Simulation summary

1. Ni5(TeO3)4Cl2 [C2/c, monoclinic]: r2SCAN+U+rVV10 shifted to the HSE06 gap lowest photon energy with direct absorption coefficient α_dir ≥ 1 μm⁻¹ 4.56 eV, computed E_onset − Eg 0.29 eV, lowest photon energy with direct absorption coefficient α_dir ≥ 10 μm⁻¹ 4.87 eV, α_direct at λ = 589 nm 0.00 per μm, ideal PCE at 0.5 μm absorber thickness (direct transitions only) 0.0 %
2. Sc3Mg12Zr [P4/mmm, tetragonal]: r²SCAN D(EF) 0.63 per eV per atom
3. Ba3Fe2O6 [I4/mmm, tetragonal]: HSE06 max. abs. magnetic moment per Fe atom (within atomic spheres) 3.78 μB, max. abs. magnetic moment per O atom (within atomic spheres) 0.21 μB
4. C15b LaMgNi4: r²SCAN La 5d contribution to N(EF) in states per eV per La atom 0.28, La 4f contribution to N(EF) in states per eV per La atom 0.063, Ni 3d contribution to N(EF) in states per eV per Ni atom 0.70
5. Tl2WO4 [P-3m1, trigonal]: r²SCAN Tl 6s electron count per atom (filled states) 1.8, Tl 6s-band center vs. VBM (occupied states) -2.74 eV, Tl 6p electron count per atom (filled states) 0.5, Tl 6p-band center vs. VBM (occupied states) -3.06 eV, W 5d electron count per atom (filled states) 3.2, W 5d-band center vs. VBM (occupied states) -3.93 eV
6. MnRuAs [Pnma, orthorhombic]: r²SCAN plasma energy 0.41 eV, vF,rms 1.20 ×10⁵ m/s, λ × ρ0 398 ×10⁻¹⁶ Ω m², lowest Drude plasma frequency 0.36 eV, ωp,max 0.46 eV, resistivity × MFP along the best axis 335 ×10⁻¹⁶ Ω m²
7. Hf2Pd3Au [P4mm, tetragonal]: r²SCAN reflectance trough wavelength 640 nm, R at the reflectance dip 33 %
8. Tl3Bi3ZrSe8 [R-3m, rhombohedral]: r2SCAN+rVV10 Tl-site Vzz -7.69 ×10²¹ V/m², electric field gradient asymmetry η at the thallium nucleus 0.41, Bi-site Vzz 6.44 ×10²¹ V/m², electric field gradient asymmetry η at the bismuth nucleus 0.56, magnitude of e²qQ/h at the Bi site 65.7 MHz, position of the highest-frequency peak in the bismuth NQR spectrum 10.7 MHz
9. KLaHg2Cl8 [P-1, triclinic]: r2SCAN+rVV10 Hg–Cl nearest-neighbor distance 2.38 Å, La–Cl nearest-neighbor distance 2.73 Å, K–Cl nearest-neighbor distance 3.02 Å
10. MgHfTi [P4/nmm]: r²SCAN E_form 0.04 eV per atom
11. LiPbPuBr6 [P-31c, trigonal]: r2SCAN+U absolute difference between majority- and minority-spin VBM energies 0.52 eV, absolute difference between majority- and minority-spin CBM energies 1.51 eV
12. ThRu2SiC [Cmcm, orthorhombic]: r²SCAN ρλ figure of merit along the worst transport axis 33.2 ×10⁻¹⁶ Ω m²